Task: estimate the r²SCAN result for yttrium-doped Hf0.25Zr0.75O2 in the polar Pca2_1 phase, Y on 12.5% of cation sites with compensating V_O on 3.12% of O sites (unstressed, one Zr21Hf7Y4O62 special quasi-random structure, single-domain, long axis labelled 1, positive 3 along the polarization relative to the fluorite parent phase) (remark: not checked against measurements; a more distorted form of the stress-free polar phase is lower).
Answer: piezoelectric constant d33 -1.4 pm/V, piezoelectric constant d31 0.9 pm/V, piezoelectric constant d32 -2.6 pm/V, piezoelectric constant d15 2.4 pm/V, piezoelectric constant d24 12.3 pm/V and piezoelectric constant d33,f of a clamped film (along c) -2.01 pm/V

Task: estimate the r2SCAN+rVV10 result for Zn-Ta co-doped wurtzite AlN with 25% Zn and 12.5% Ta on the cation sites (stress-free, Al30Zn12Ta6N48 SQS supercell, one configuration, monodomain) (remark: this method missed its lab check).
Answer: piezoelectric constant d33 8.7 pm/V, piezoelectric constant d31 -3.2 pm/V, piezoelectric constant d15 -2.9 pm/V and piezoelectric constant d33,f of a clamped film (along c) 6.10 pm/V

Q: What does HSE give for Pca21-phase Hf0.5Zr0.5O2 doped with 12.5% Y and 6.25% Ti (cation-site basis) and containing 3.12% compensating O vacancies (O-site basis) (unstressed, one Hf13Zr13Y4Ti2O62 special quasi-random structure, single-domain, long axis labelled 1, positive 3 along the polarization relative to the fluorite parent phase) (remark: not checked against measurements; the polar phase is strongly distorted)?
A: The piezoelectric constant d33 is -0.7 pm/V, the piezoelectric constant d31 is -1.8 pm/V, the piezoelectric constant d32 is -0.6 pm/V, the piezoelectric constant d15 is 0.1 pm/V, the piezoelectric constant d24 is 9.6 pm/V and the piezoelectric constant d33,f of a clamped film (along c) is -1.33 pm/V.

Q: What does GGA-PBEsol give for Pca21-phase ZrO2 doped with 6.25% Gd and 3.12% Ge (cation-site basis) and containing 1.56% compensating O vacancies (O-site basis) (unstressed, one Zr29Gd2GeO63 special quasi-random structure, single-domain, long axis labelled 1, positive 3 along the polarization relative to the fluorite parent phase) (remark: not checked against measurements; functionals disagree widely)?
A: The piezoelectric constant d33 is -1.9 pm/V and the piezoelectric constant d33,f of a clamped film (along c) is -3.17 pm/V.

Q: What does r2SCAN+rVV10 give for wurtzite AlN with 50% Lu on the cation sublattice (stress-free, Al24Lu24N48 SQS supercell, one configuration, monodomain) (remark: this method missed its lab check)?
A: The piezoelectric constant d33 is 40.2 pm/V, the piezoelectric constant d31 is -16.0 pm/V, the piezoelectric constant d15 is -1.8 pm/V and the piezoelectric constant d33,f of a clamped film (along c) is 16.02 pm/V.

Q: What does HSE give for polar orthorhombic (Pca21) Hf0.5Zr0.5O2 with Sb on 12.5% of the cation sites and compensating vacancies on 3.12% of the O sites (stress-free, one quasi-random Hf14Zr14Sb4O62 cell, single domain, axis 1 the long one and 3 along the polarization as counted from fluorite) (remark: not checked against measurements; uncertain, as one strain is very soft; functionals disagree widely)?
A: The piezoelectric constant d33 is -10.5 pm/V.

Q: What does r2SCAN+rVV10 give for wurtzite Al0.67Sc0.33N with 12.5% Y on the cation sublattice (stress-free, Al26Sc16Y6N48 SQS supercell, one configuration, monodomain) (remark: this method missed its lab check)?
A: The piezoelectric constant d33 is 33.1 pm/V, the piezoelectric constant d31 is -12.3 pm/V, the piezoelectric constant d15 is -2.5 pm/V and the piezoelectric constant d33,f of a clamped film (along c) is 15.47 pm/V.

Task: estimate the LDA result for wurtzite ZnO with aluminum substituted on 12.5% of cation sites and a compensating cation-vacancy concentration of 6.25% of cation sites (stress-free, Zn39Al6O48 SQS supercell, one configuration, monodomain) (remark: the same calculation in r2SCAN+rVV10 missed its lab check).
Answer: piezoelectric constant d33 13.3 pm/V, piezoelectric constant d31 -6.5 pm/V, piezoelectric constant d15 -12.8 pm/V and piezoelectric constant d33,f of a clamped film (along c) 6.75 pm/V